Calculated properties

* HfCuSi (space group Pnma, orthorhombic), (210)-oriented surface: RPBE adsorption energy of N by RPBE -1.29 eV